- H|Si1Ge1|Br at −1.5% strain with 5×10¹² holes per cm²: VASP (PBE, rigid bands) Stark shift of the band gap -75 meV, gate-stack CET 1.80 nm